DFT results

Rh (Fm3̄m, no. 225), freestanding 3.95-nm-thick (111)-oriented thin film, thickness of 18 atomic planes by r2SCAN meta-GGA (remark: magnetic here, unlike the bulk, perhaps spuriously) -> separation of atomic planes 1 and 2 from the top after relaxation 2.157 Å, separation of atomic planes 2 and 3 from the top after relaxation 2.180 Å, separation of atomic planes 3 and 4 from the top after relaxation 2.205 Å
Ga₂O₃ in the amorphous phase, Ga atom (bonded to 4 O; 2.96 Å from the defect) at an O vacancy (charge +2; the missing O was bonded to 3 Ga; nearest metals Ga at 1.9 Å, Ga at 2.2 Å, Ga at 2.9 Å, Ga at 3.0 Å and Ga at 3.2 Å) by HSE06 on r2SCAN geometries (remark: such values missed their lab check; a learned potential made the glass; includes a lasting rearrangement of the glass) -> C_Q(⁷¹Ga) 19.7 MHz
the reaction C2H5* → CH3CH* + H* on Si-terminated HfSi(210) (axes b < c < a) by r2SCAN+rVV10//rev-vdW-DF2 (remark: not checked against measurements) -> ΔE_rxn (species adsorbed separately) -0.41 eV
amorphous In-Zn oxide (In:Zn = 2:1), O atom (neighbours In at 2.08 Å (which has 6 O), In at 2.10 Å (5 O), In at 2.14 Å (5 O); 2.88 Å from the defect) at an O vacancy (charge 0; the missing O was bonded to 3 In; nearest metals In at 1.6 Å, In at 2.0 Å, In at 2.3 Å, In at 3.6 Å and In at 3.6 Å), 1 eV broadening, energy scale calibrated to ZnO's measured peak by LAK with a full core hole on r2SCAN geometries (remark: such values missed their lab check; a learned potential made the glass; it may ionize in a larger cell) -> O K-edge onset energy (σ = 0.25 Mb) 530.83 eV, center of mass of the O K-edge XAS spectrum between 528 and 548 eV 538.12 eV, oxygen K-edge absorption peak energy (1st of 3 peaks) 532.3 eV, O K-edge XAS peak position (peak 2 of 3) 536.1 eV, oxygen K-edge NEXAFS peak position (3rd peak out of 3) 539.1 eV
TS2 of Si-N scission by H₃PO₄(aq) (silicon nitride modeled as the cluster SiF₃-NHSi(NH₂)₃), 3 further explicit waters, etchant at 1 mol/L, associative path; at this point: 2 H transfers by B3LYP-D4/C-PCM -> interatomic distance r(Si-N) for the bond to the departing group 1.809 Å, imaginary-mode frequency ν_i (magnitude) 964 1/cm
second transition state in the aqueous cleavage of the Si-O bond of Si(CH2OH)(OH)2-OSiH3 (a cluster model of a low-k film or a silane's monolayer) by HF, 3 further explicit waters, etchant at 1 mol/L, associative path; at this point: 2 H transfers by ωB97M-V/SMD//B3LYP-D4 -> WBI of the Si–O bond to the leaving group 0.43, partial charge on the central Si from IAO population analysis 1.80 e, IAO atomic charge on the departing O atom -0.92 e
slab of GaN(0001) passivated with OH on ¾ of its uppermost Ga atoms and H₂O on the remaining ¼, at an added HF coverage of 1.9 per nm², removal of one surface atom as NH3(g), 1.05 nm² slab cell by r2SCAN+rVV10 (remark: not checked against measurements; a rebuilt layer, which a real surface needn't reach; an upper bound; the polar slab has an unscreened field; the starting surface has a lower form) -> ΔE_rem (minimum over sites found, any ligands supplied by the surface) 1.31 eV
cleavage of CH₃CHCH₂* into CH₂CHCH₂* and H* on the Al/Cu-terminated (101) surface of θ-phase CuAl₂ by harmonic transition-state theory on optB88-vdW//rev-vdW-DF2 (remark: the same calculation in rev-vdW-DF2 missed its lab check on barriers) -> log10 of the forward rate constant in s⁻¹ at 200 °C 6.8, log10 of the forward rate constant in s⁻¹ at 300 °C 8.0, log10 of the forward rate constant in s⁻¹ at 400 °C 8.8, log10 of the reaction probability per incident gas molecule at 300 °C -5.4
N on O's site in amorphous Ga-Zn oxide (Ga:Zn = 5:1), at an O site originally bonded to Ga at 1.84 Å, Ga at 1.88 Å, Ga at 1.90 Å, Fermi level at the conduction band minimum, against ½N2 and ½O2 by HSE06 hybrid DFT (remark: a learned potential made the glass; not checked against measurements, and a related check on crystals missed; one site in one model) -> charged-state formation energy (q = +1) 6.45 eV, charged-state formation energy (q = -1) 3.06 eV
interstitial H near the interface of amorphous Al2O3 on amorphous Si3N4, 3.8 Å into the amorphous Si3N4 from interface 2, bonded to 1 N at charge +1, bonded to 1 Si at charge -1, Fermi level at the VBM of amorphous Si3N4, against H2 molecules by HISS (remark: one site in one model; not converged with the cell's size; its depth differs with its charge; not checked against measurements) -> ΔH_f (q = -1) 2.51 eV
(100) surface of Si₀.₅Ge₀.₅ in the 2×1 reconstruction with one H at each end of every dimer, etch step (*Ge)(*Si)(*SiH)GeH + H2O2(g) → (*Si)(*SiH)GeH(OH) + *Ge(OH) (H2O2 breaking the Ge-Ge back bond), reacting Ge with initial Ge–H 1.54 Å, Ge–Si 2.40 and 2.46 Å and Ge–Ge 2.44 Å, 2.44 Å bond cleaved, 1.22 nm² supercell by HSE06-D3(BJ)//r2SCAN+rVV10 (remark: its k-points omit Γ, so the gap may be too wide; one random arrangement of the alloy) -> theoretical E_g of the thin slab before reaction, surface states included 2.07 eV, vacuum-referenced highest occupied eigenvalue of the slab prior to the step -5.26 eV, slab LUMO energy vs. vacuum before the reaction step -3.19 eV, theoretical thin-slab E_gap incl. surface states after reaction and desorption of any volatile product 2.17 eV, highest occupied orbital energy ε_HOMO of the slab relative to E_vac (post-step, any volatile product removed) -5.04 eV, lowest unoccupied energy level of the slab relative to vacuum after the reaction step and removal of any gaseous product -2.87 eV
InAlP2 (P-4m2) with Be on 6.25% of the Al sites (6.8×10²⁰ cm⁻³), ordered alloy, periodic array of neutral dopants, at the undoped r2SCAN lattice, no spin-orbit coupling by r2SCAN meta-GGA (remark: the same calculation in HSE06 missed its lab check) -> theoretical E_g(charged) − E_g(neutral) for the undoped host with as many holes in jellium 0.028 eV, optical mass of the pristine host at the same hole density with compensating jellium 0.666 m0, unscreened plasmon energy of the undoped host at matched hole density in a homogeneous neutralizing background 1.19 eV
Zn adatom on Ag(100) by transition-state theory on r2SCAN+rVV10 (remark: this method missed its lab check on barriers) -> surface-diffusion hop rate per path, lowest-barrier direction, 25 °C 2.2e+06 s⁻¹, surface-diffusion hop rate per path, lowest-barrier direction, 100 °C 4.1e+07 s⁻¹, surface-diffusion hop rate per path, lowest-barrier direction, 250 °C 1.1e+09 s⁻¹, surface-diffusion hop rate per path, lowest-barrier direction, 400 °C 7.2e+09 s⁻¹
B1 N1 (F4̄3m, no. 216), Mg-on-B substitution (Mg_B), charge +1, spin 1, about C3v symmetry, nucleus: N with 4 B at 1.55 to 1.57 Å, 2.37 Å from the atom with the most spin, mean of 6 alike by DD-PBE0 on HSE06 geometries (remark: probably depends on the cell's size) -> isotropic hyperfine parameter A_iso of ¹⁴N 1.74 MHz, dipolar hyperfine coupling T of ¹⁴N (A∥ = A_iso + 2T) 1.79 MHz, ¹⁴N quadrupole coupling constant e²qQ/h 0.38 MHz, net unpaired spin inside the atomic Voronoi polyhedron 0.057 electrons
first TS in OH⁻-mediated Si-Si bond cleavage of the silicon cluster Si(SiH₃)₂(OH)-SiH₃ in water, 6 further explicit waters, etchant at 1 mol/L, associative path; at this point: Si-O forms and H transfer by B3LYP-D4/C-PCM -> Si–Si_LG distance (LG: leaving group) 2.349 Å, imaginary-mode frequency ν_i (magnitude) 826 1/cm, d(Si–O) of the forming bond 2.686 Å, bond angle between the attacking and departing groups 75 degrees
solid Pb(C11H21Si2)2 (C11H21Si2 has SMILES C[Si](C)(C)c1cc[c-]([Si](C)(C)C)c1), crystalline molecular solid, P21/c symmetry, primitive-cell Z = 4 by r2SCAN+rVV10//rev-vdW-DF2 (remark: the same calculation in rev-vdW-DF2 missed its lab check on differences between like compounds) -> static sublimation energy without vibrational contributions 147.6 kJ/mol, heat of sublimation at 298 K (approximated as static energy − 2RT) 142.7 kJ/mol
alpha-quartz SiO₂ (P3₂21, no. 154), Mg-Li pair (Mg_Si–Liᵢ), most stable geometry for each charge state by DD-r2SCAN (remark: not checked against measurements) -> E(0/−) - E_VBM 3.86 eV, d(E_T − E_V)/dp, 0/-1 level 1 meV/GPa, d(E_C − E_T)/dp, 0/-1 level 128 meV/GPa
intermetallic ScAl (Pm3̄m, no. 221), freestanding 0.68-nm-thick (111)-oriented thin film, 7 atomic layers, Al-terminated on both sides, T = 300 K, transport along [101̄] by PBEsol on rescaled r2SCAN geometries (remark: not checked against measurements) -> width-normalised ballistic conductance for a chemical potential shift of -0.2 eV 5.38 G₀/nm, width-normalised ballistic conductance for a chemical potential shift of -0.1 eV 3.84 G₀/nm, width-normalised ballistic conductance for a chemical potential shift of +0.1 eV 3.37 G₀/nm, width-normalised ballistic conductance for a chemical potential shift of +0.2 eV 2.59 G₀/nm
InGaZnO₄ (indium gallium zinc oxide) (P2/m, no. 10), F-W pair (F_O–W_In), ordered cations, In site: 6 O, ⟨d⟩ = 2.19 Å, O site: 1 Ga + 3 In, ⟨d⟩ = 2.15 Å, M = 1 μB (q = +3) and 2 μB (q = +2) by r2SCAN meta-GGA (remark: the pair isn't bound at some charges; this method missed its lab check) -> E(3+/2+) - E_VBM 1.56 eV, E_CBM - E(3+/2+) 0.23 eV
rutile-type GeO₂(110) bearing 5.6 terminal F/nm² and 5.6 bridging F/nm² after fluorination, etch step *GeF + HF(g) → *GeF-F + H (on 1 O) (HF splitting its H-F bond), A_cell = 1.07 nm² by HSE06-D3(BJ)//r2SCAN+rVV10 (remark: not checked against measurements; sensitive to the slab's thickness) -> adsorption energy E_ads before reaction (negative = exothermic) -0.28 eV
the reaction iPr-amd* → CH3CH(CH3)NCCH3* + CH3CH(CH3)N* on Al-terminated Ni2Al3(10-11), iPr-amd: N,N'-diisopropylacetamidinate by r2SCAN+rVV10//rev-vdW-DF2 (remark: the same calculation in rev-vdW-DF2 missed its lab check) -> activation energy from the adsorbed reactant 0.57 eV
reaction Zr(Cp)* → Zr* + (Cp)* on Al-terminated D023-ZrAl3(110) by r2SCAN+rVV10//rev-vdW-DF2 (remark: this method puts whole depositions too far uphill) -> ΔE_rxn (species adsorbed separately) 2.06 eV
bare GaAs(110), O atom (bonded to H and O, and to Ga of the surface) of intact adsorbed H2O2, coverage 0.74 per nm² by r2SCAN ΔSCF on r2SCAN+rVV10 geometries (remark: not checked against measurements; at best metastable, as a reacted form is lower; less sure, as electrons probably drifted into a level that the hole pulls down) -> ΔE_B(O 1s) relative to gas-phase H₂O₂ (O bonded to H and O) -2.06 eV, final-state effect on the O 1s CLS relative to gaseous H₂O₂ (O bonded to H and O) -3.71 eV
reaction in which HF cleaves the Hf–N bond of Hf(OH)₃-NH₂, a model fragment of an oxidised hafnium nitride surface, in an aqueous medium, 3 additional explicit H₂O, etchant at 1 mol L⁻¹, path starting with binding of the new group at the metal center by LC-ωPBE-D3(BJ)/SMD//B3LYP-D4 (remark: this method missed its lab check; the metal has fewer neighbors than in many solids, so may react far more easily than its film; the metal may hold too few waters; ωB97M-V's barriers on metals are below measured ones) -> Gibbs free energy barrier at 25 °C (largest rise from the reactants or any preceding minimum) 57.7 kJ/mol, decadic logarithm of the Eyring–Polanyi rate per bond in s⁻¹ at 25 °C with etchant at 1 mol dm⁻³ 2.7